1. Cu3Au2Be2 in C2/m: DFT (r2SCAN) Au-site V_zz -18.6 ×10²¹ V/m², η of the EFG at Au 0.44, absolute value of the nuclear quadrupole coupling constant of gold 245 MHz, Au NQR frequency ν_NQR (highest line) 127 MHz, Be-site V_zz 0.18 ×10²¹ V/m²